Calculated properties

r2SCAN-D4/SMD//B3LYP-D4 predicts that the aqueous cleavage of the Si-N bond of Si(OH)2F-NHSiH3 (a cluster model of silicon nitride) by water (helped by NH3) (3 further explicit waters, etchant at 1 mol/L, associative path) (remark: this method missed its lab check) has a ΔG(separated reactants → reactant complex) at 25 °C of -1.9 kJ/mol, a relative Gibbs energy of TS1 (Si-O bond forming and H transfer, 25 °C, separated reactants taken as zero) of 32.6 kJ/mol, a G(first intermediate, adduct) − G(separated reactants) at 25 °C of 7.3 kJ/mol, a Gibbs energy ΔG of transition state 2 (transfer of hydrogen) relative to the infinitely separated reactants at 25 °C of 13.9 kJ/mol, a second-intermediate free energy referenced to the free reactants (adduct, 25 °C) of 3.1 kJ/mol and a free energy at 25 °C of the third activated complex (cleavage of the Si-N bond) with the separated reactants taken as zero of 7.7 kJ/mol.

LC-ωPBE-D3(BJ)/SMD//B3LYP-D4 predicts that F⁻-assisted Ge–Si bond oxidation by H₂O₂ in water for the Ge(SiH₃)₂(OH)-SiH₃ cluster model of SiGe (3 further explicit waters, etchant at 1 mol/L, its parts already together, multistep oxidation) (remark: this method missed its lab check) has a ΔG(separated reactants → reactant complex) at 25 °C of 8.2 kJ/mol, a first transition-state free energy referenced to the reactants at infinite separation (silicon–fluorine bond formation, 25 °C) of 44.5 kJ/mol, a Gibbs energy at 25 °C of intermediate 1 (bond not yet cleaved) with respect to the infinitely separated reactants of 28.1 kJ/mol, a ΔG(INT2) vs. separated reactants (bond broken, site left vacant, 25 °C) of 38.8 kJ/mol, a ΔG(INT3) vs. separated reactants, bond cleaved with no group replacing it, T = 25 °C of 34.8 kJ/mol and a relative Gibbs energy of TS4 (Si-F bond breaking, 25 °C, separated reactants set to zero) of 82.6 kJ/mol.

PBE0-D3(BJ)/SMD//B3LYP-D4 predicts that the aqueous oxidation of the Si-Si bond of Si(OH)3-SiH2BH3⁻ (a cluster model of boron-doped silicon) by HO2⁻ (3 further explicit waters, etchant at 1 mol/L, multistep oxidation) (remark: this method missed its lab check; continuum solvation is poor at so high a charge) has a ΔG(separated reactants → reactant complex) at 25 °C of -0.8 kJ/mol, a first transition-state free energy referenced to the reactants at infinite separation (silicon–oxygen bond formation, 25 °C) of 60.6 kJ/mol, a free energy of the adduct intermediate relative to the isolated reactants at 25 °C of 31.4 kJ/mol, a Gibbs free energy change from the separate reactants to transition state 2 (Si–O bond formation, Si–Si and O–O bond rupture, H transfer) at 25 °C of 44.4 kJ/mol and a relative free energy of the product complex (PC) at 25 °C, with the sum of the isolated reactants set to zero of -527.6 kJ/mol.

ωB97M-V/C-PCM//B3LYP-D4 predicts that the aqueous cleavage of the Ge-Ge bond of Ge(GeH3)2(OH)-GeH3 (a cluster model of germanium) by acid hydrolysis with H3O⁺ (3 further explicit waters, etchant at 1 mol/L, direct path with no adduct) (remark: this method missed its lab check; probably too high, as the hydronium must stay beside the bond) has a ΔG(separated reactants → reactant complex) at 25 °C of 25.4 kJ/mol, a ΔG_TS (relative to separated reactants, Ge-O formation, Ge-Ge cleavage, H transfer, T = 25 °C) of 184.7 kJ/mol and a relative free energy of the product complex (PC) at 25 °C, with the sum of the isolated reactants set to zero of 34.0 kJ/mol.

PBE0-D3(BJ)/SMD//B3LYP-D4 gives Si–O bond cleavage in the silicon oxynitride cluster model Si(OH)₃-OSi(NH₂)₃ by HF₂⁻ in aqueous solution (3 further explicit waters, etchant at 1 mol/L, associative path) (remark: this method missed its lab check) a ΔG(separated reactants → reactant complex) at 25 °C of -14.8 kJ/mol, a first transition-state free energy referenced to the reactants at infinite separation (silicon–fluorine bond formation, 25 °C) of 35.8 kJ/mol, a free energy of the adduct intermediate relative to the isolated reactants at 25 °C of 18.2 kJ/mol, a G_rel(TS2) at 25 °C (Si–O bond rupture, isolated reactants = 0) of 33.5 kJ/mol and a relative free energy of the product complex (PC) at 25 °C, with the sum of the isolated reactants set to zero of 1.8 kJ/mol.

ωB97M-V/SMD//B3LYP-D4 predicts that H₃O⁺-driven hydrolytic Si–C bond breaking in aqueous solution for SiF₃–CH₂F, a cluster model of an unexposed or plasma-treated low-k film (3 further explicit waters, etchant at 1 mol/L, associative path) (remark: this method missed its lab check; probably too high, as the hydronium must stay beside the bond) has a ΔG(separated reactants → reactant complex) at 25 °C of 35.3 kJ/mol, a G(first intermediate, adduct) − G(separated reactants) at 25 °C of 42.2 kJ/mol, a G(TS2, 2 H transfers) − G(separated reactants) at 25 °C of 52.3 kJ/mol, a second-intermediate free energy referenced to the free reactants (adduct, 25 °C) of 50.4 kJ/mol, a Gibbs energy of the third transition state relative to the separated reactants (Si-O forms, Si-C breaks and H transfer, 25 °C) of 169.9 kJ/mol and a relative free energy of the product complex (PC) at 25 °C, with the sum of the isolated reactants set to zero of -67.3 kJ/mol.

r2SCAN-D4/SMD//B3LYP-D4 gives the aqueous-phase oxidation of GeH₂F-SiH₃ (a model cluster for SiGe) with H₂O₂ at the Ge-Si bond (3 further explicit waters, etchant at 1 mol/L, multistep oxidation) (remark: this method missed its lab check) a ΔG(separated reactants → reactant complex) at 25 °C of 19.8 kJ/mol, a Gibbs free energy of the intermediate (bond intact) relative to the separated reactants at 25 °C of 60.0 kJ/mol, a Gibbs energy of the second transition state relative to the separated reactants (Ge-O forms, Ge-Si breaks and O-O breaks, 25 °C) of 76.5 kJ/mol and a relative free energy of the product complex (PC) at 25 °C, with the sum of the isolated reactants set to zero of -421.3 kJ/mol.

LC-ωPBE-D3(BJ)/SMD//B3LYP-D4 gives water-induced Si–O bond scission in aqueous Si(OH)F₂-OSiH₃ (a molecular model of SiO₂) (4 further explicit waters, in pure water, associative path) (remark: this method missed its lab check) a ΔG(separated reactants → reactant complex) at 25 °C of 20.5 kJ/mol, a first transition-state free energy referenced to the reactants at infinite separation (silicon–oxygen bond formation, 25 °C) of 35.0 kJ/mol, a G(first intermediate, adduct) − G(separated reactants) at 25 °C of 21.5 kJ/mol, a Gibbs energy ΔG of transition state 2 (transfer of hydrogen) relative to the infinitely separated reactants at 25 °C of 27.0 kJ/mol, a second-intermediate free energy referenced to the free reactants (adduct, 25 °C) of 20.5 kJ/mol and a Gibbs free energy of TS3 (H transfer) relative to the separated reactants at 25 °C of 42.3 kJ/mol.

ωB97M-V/C-PCM//B3LYP-D4 predicts that the wet-etch step in which HF and H₃O⁺ in water jointly break the Ga-N bond of the GaN cluster model Ga(NH₂)₂(NH₃)-NHGa(NH₂)₂(NH₃) (3 further explicit waters, etchant at 1 mol/L, its parts already together, a path on which the metal first binds the new group) (remark: this method missed its lab check; includes the metal's uptake of water; the metal may hold too few waters; forms with a further bridge, which can be much lower, were left out) has a ΔG(separated reactants → reactant complex) at 25 °C of -310.8 kJ/mol, a first transition-state free energy referenced to the reactants at infinite separation (gallium–fluorine bond formation, 25 °C) of -277.2 kJ/mol, a free energy at 25 °C of the intermediate with the bond unbroken and a new non-aqua ligand on the metal centre, relative to the isolated reactants of -329.7 kJ/mol, a G_rel(TS2) at 25 °C (Ga–N bond rupture, isolated reactants = 0) of -259.9 kJ/mol and a relative free energy of the product complex (PC) at 25 °C, with the sum of the isolated reactants set to zero of -329.5 kJ/mol.

PBE0-D3(BJ)/SMD//B3LYP-D4 gives Zr–O bond scission in Zr(OH)₃-OZr(OH)₃, a molecular model of ZrO₂, via acidic hydrolysis with H₃O⁺ in water (3 further explicit waters, etchant at 1 mol/L, hydrolysis) (remark: this method missed its lab check; includes the metal's uptake of water; the metal may hold too few waters; forms with a further bridge, which can be much lower, were left out) a ΔG(separated reactants → reactant complex) at 25 °C of -77.4 kJ/mol and an activation free energy ΔG‡ for breaking the Zr-O bond at 25 °C (referenced to infinitely separated reactants) of -33.3 kJ/mol.

PBE0-D3(BJ)/SMD//B3LYP-D4 gives the aqueous cleavage of the Ti-N bond of Ti(OOH)(OH)2-NHTi(OH)3 (a cluster model of titanium nitride in peroxide) by water (3 further explicit waters, in pure water, hydrolysis) (remark: this method missed its lab check; includes the metal's uptake of water; the metal may hold too few waters; forms with a further bridge, which can be much lower, were left out) a ΔG(separated reactants → reactant complex) at 25 °C of 0.7 kJ/mol and a G_rel(TS) referenced to separated reactants, Ti-N bond cleavage plus H transfer, 25 °C of 16.4 kJ/mol.

PBE0-D3(BJ)/SMD//B3LYP-D4 predicts that SiGe etching by aqueous OH⁻ plus N(CH₃)₄⁺ (cluster GeH(SiH₃)(OH)-SiH₃, Ge-Si bond broken) (3 further explicit waters, etchant at 1 mol/L, its parts already together, direct path with no adduct) (remark: this method missed its lab check) has a ΔG(separated reactants → reactant complex) at 25 °C of 0.2 kJ/mol, a G(TS1) − G(separated reactants) for Ge-O formation and Ge-Si cleavage at 25 °C of 86.5 kJ/mol, a ΔG(separated reactants → intermediate) at 25 °C, with the bond cleaved and a new substituent on the central atom of 68.8 kJ/mol, a Gibbs energy ΔG of transition state 2 (transfer of hydrogen) relative to the infinitely separated reactants at 25 °C of 79.4 kJ/mol and a relative free energy of the product complex (PC) at 25 °C, with the sum of the isolated reactants set to zero of 6.1 kJ/mol.